[a learned potential] a-MgO-Al2O3-SiO2 (molar ratio 50.3:19.8:29.9): density ρ = 2.754 g/cm³, atomic density = 82.123 atoms/nm³, coordination number averaged over all cations = 4.413
[r²SCAN+rVV10] a-Al2O3-TiO2-Y2O3 (molar ratio 42.3:46.2:11.5) (remark: a learned potential made the glass): high-frequency dielectric constant = 3.76, static dielectric constant (electronic + ionic) = 15.0
[r2SCAN] amorphous Si4O5N2, interstitial F, mean over sites, Fermi level at the valence band's top, against F2 molecules (remark: the same calculation in HSE06 failed its lab check in oxides; a learned potential made the glass): formation energy in charge state 0 = -1.70 eV, formation energy in charge state -1 = -0.94 eV
[r²SCAN with HSE06's shift] a-TiO2-ZrO2 (molar ratio 70:30) (remark: a learned potential made the glass): calculated Tauc gap energy ET = 4.092 eV, real part of the refractive index at 633 nm = 2.348